[CCSD(T)//PBE0-D3(BJ)] gas-phase reaction Sr(Me-amd)2 → Sr(Me-amd) + Me-amd, Me-amd: N,N'-dimethylacetamidinato (remark: not checked against measurements; the program warned about an electronic state): bond dissociation enthalpy at 298 K = 419.5 kJ/mol
[r2SCAN-D4//PBE0-D3(BJ)] gas-phase reaction CoCp(C4H6) → CoCp + butadiene, C4H6: butadiene (remark: not checked against measurements): bond dissociation enthalpy at 298 K = 306.8 kJ/mol
[CCSD(T)//PBE0-D3(BJ)] gas-phase reaction Ti(nBu)(NMe2)3 → Ti(NMe2)3 + nBu: bond dissociation enthalpy at 298 K = 273.3 kJ/mol
[CCSD(T)//PBE0-D3(BJ)] gas-phase reaction HfH3 → HfH2 + H (remark: not checked against measurements): bond dissociation enthalpy at 298 K = 301.5 kJ/mol
[r2SCAN-D4//PBE0-D3(BJ)] gas-phase reaction AlH3 → AlH2 + H (remark: not checked against measurements): bond dissociation enthalpy at 298 K = 337.1 kJ/mol
[CCSD(T)//PBE0-D3(BJ)] gas-phase reaction InMe2F → InMe2 + F (remark: not checked against measurements): bond dissociation enthalpy at 298 K = 505.7 kJ/mol
[r2SCAN-D4//PBE0-D3(BJ)] gas-phase reaction Mn(nacnac)2 → Mn(nacnac) + nacnac, nacnac: N,N'-dimethyl-2,4-pentanediiminato (remark: not checked against measurements): bond dissociation enthalpy at 298 K = 387.9 kJ/mol
[ωB97M(2)//PBE0-D3(BJ)] gas-phase reaction SiF3(OtBu) → SiF3 + OtBu (remark: not checked against measurements): bond dissociation enthalpy at 298 K = 534.3 kJ/mol
[ωB97M(2)//PBE0-D3(BJ)] gas-phase reaction RuCpMe(CO)2 → RuCp(CO)2 + Me (remark: not checked against measurements): bond dissociation enthalpy at 298 K = 246.2 kJ/mol
[r2SCAN-D4//PBE0-D3(BJ)] gas-phase reaction Ta(iBu)Cl4 → TaCl4 + iBu: bond dissociation enthalpy at 298 K = 203.8 kJ/mol
[ωB97M-V//PBE0-D3(BJ)] gas-phase reaction SiH3(OSiH3) → SiH3 + OSiH3 (remark: not checked against measurements): bond dissociation enthalpy at 298 K = 532.6 kJ/mol, Gibbs energy of reaction at 298 K and 1 bar = 487 kJ/mol, Gibbs energy of reaction at 500 K and 1 bar = 453 kJ/mol, Gibbs energy of reaction at 700 K and 1 bar = 419 kJ/mol
[CCSD(T)//PBE0-D3(BJ)] gas-phase reaction SiH3(NHEt) → SiH3 + NHEt (remark: not checked against measurements): bond dissociation enthalpy at 298 K = 399.3 kJ/mol
[r2SCAN-D4//PBE0-D3(BJ)] gas-phase reaction SnMe3(hfac) → SnMe3 + hfac, hfac: hexafluoroacetylacetonato (remark: not checked against measurements): bond dissociation enthalpy at 298 K = 344.3 kJ/mol
[r2SCAN-D4//PBE0-D3(BJ)] the gas-phase reaction SnF4(py) → SnF4 + pyridine, py: pyridine (remark: not checked against measurements): bond dissociation enthalpy at 298 K = 129.2 kJ/mol
[CCSD(T)//PBE0-D3(BJ)] the gas-phase reaction WOCl4(PMe3) → WOCl4 + PMe3: bond dissociation enthalpy at 298 K = 105.2 kJ/mol
[ωB97M-V//PBE0-D3(BJ)] gas-phase reaction YCp2(NMe2) → YCp2 + NMe2 (remark: not checked against measurements): bond dissociation enthalpy at 298 K = 359.0 kJ/mol, Gibbs energy of reaction at 298 K and 1 bar = 299 kJ/mol, Gibbs energy of reaction at 500 K and 1 bar = 258 kJ/mol, Gibbs energy of reaction at 700 K and 1 bar = 217 kJ/mol
[CCSD(T)//PBE0-D3(BJ)] the gas-phase reaction TiPhCl3 → TiCl3 + Ph (remark: not checked against measurements): bond dissociation enthalpy at 298 K = 270.0 kJ/mol
[PBE0-D3(BJ)] gas-phase reaction Ni(MeCp)(allyl) → Ni(MeCp) + allyl (remark: not checked against measurements): bond dissociation enthalpy at 298 K = 295.3 kJ/mol, reaction entropy at 298 K and 1 bar = 196 J/(mol K)
[ωB97M-V//PBE0-D3(BJ)] the gas-phase reaction PbCl4 → PbCl3 + Cl: bond dissociation enthalpy at 298 K = 253.8 kJ/mol, Gibbs energy of reaction at 298 K and 1 bar = 209 kJ/mol, Gibbs energy of reaction at 500 K and 1 bar = 178 kJ/mol, Gibbs energy of reaction at 700 K and 1 bar = 147 kJ/mol
[CCSD(T)//PBE0-D3(BJ)] gas-phase reaction BFCl2 → BFCl + Cl (remark: not checked against measurements): bond dissociation enthalpy at 298 K = 497.5 kJ/mol
[PBE0-D3(BJ)] gas-phase reaction InH2(NiPr2) → InH2 + NiPr2 (remark: not checked against measurements): bond dissociation enthalpy at 298 K = 248.1 kJ/mol, reaction entropy at 298 K and 1 bar = 178 J/(mol K)
[ωB97M(2)//PBE0-D3(BJ)] gas-phase reaction Zr(NH2)3(NMe2) → Zr(NH2)3 + NMe2 (remark: not checked against measurements): bond dissociation enthalpy at 298 K = 366.6 kJ/mol
[ωB97M(2)//PBE0-D3(BJ)] gas-phase reaction TeMe(nPr) → TeMe + nPr (remark: spin-orbit coupling is treated only roughly): bond dissociation enthalpy at 298 K = 220.6 kJ/mol
[PBE0-D3(BJ)] gas-phase reaction B(hmds)3 → B(hmds)2 + hmds, hmds: bis(trimethylsilyl)amido (remark: not checked against measurements): bond dissociation enthalpy at 298 K = 430.8 kJ/mol, reaction entropy at 298 K and 1 bar = 323 J/(mol K)
[ωB97M(2)//PBE0-D3(BJ)] gas-phase reaction Zr(NMe2)4(NCMe) → Zr(NMe2)4 + MeCN, NCMe: acetonitrile (remark: not checked against measurements): bond dissociation enthalpy at 298 K = 28.8 kJ/mol
[ωB97M-V//PBE0-D3(BJ)] gas-phase reaction LuEt3 → LuEt2 + Et (remark: not checked against measurements): bond dissociation enthalpy at 298 K = 275.0 kJ/mol, Gibbs energy of reaction at 298 K and 1 bar = 213 kJ/mol, Gibbs energy of reaction at 500 K and 1 bar = 170 kJ/mol, Gibbs energy of reaction at 700 K and 1 bar = 129 kJ/mol
[ωB97M-V//PBE0-D3(BJ)] gas-phase reaction TaF4Cl → TaF4 + Cl: bond dissociation enthalpy at 298 K = 410.3 kJ/mol, Gibbs energy of reaction at 298 K and 1 bar = 370 kJ/mol, Gibbs energy of reaction at 500 K and 1 bar = 341 kJ/mol, Gibbs energy of reaction at 700 K and 1 bar = 313 kJ/mol
[ωB97M-V//PBE0-D3(BJ)] the gas-phase reaction NiMe2(tmeda) → NiMe2 + tmeda, tmeda: tetramethylethylenediamine (remark: not checked against measurements; unsure, as CCSD(T) disagrees; a ground state's spin is unsure): bond dissociation enthalpy at 298 K = 175.0 kJ/mol, Gibbs energy of reaction at 298 K and 1 bar = 106 kJ/mol, Gibbs energy of reaction at 500 K and 1 bar = 61 kJ/mol, Gibbs energy of reaction at 700 K and 1 bar = 18 kJ/mol
[ωB97M(2)//PBE0-D3(BJ)] gas-phase reaction BF3(PMe3) → BF3 + PMe3 (remark: this method missed its lab check): bond dissociation enthalpy at 298 K = 61.9 kJ/mol
[r2SCAN-D4//PBE0-D3(BJ)] gas-phase reaction BHCl2 → BCl2 + H (remark: not checked against measurements): bond dissociation enthalpy at 298 K = 414.4 kJ/mol
[PBE0-D3(BJ)] gas-phase reaction BaEt2 → BaEt + Et (remark: not checked against measurements): bond dissociation enthalpy at 298 K = 173.0 kJ/mol, reaction entropy at 298 K and 1 bar = 174 J/(mol K)
[PBE0-D3(BJ)] the gas-phase reaction TeCl(NH2) → TeCl + NH2 (remark: not checked against measurements; spin-orbit coupling is treated only roughly): bond dissociation enthalpy at 298 K = 231.9 kJ/mol, reaction entropy at 298 K and 1 bar = 142 J/(mol K)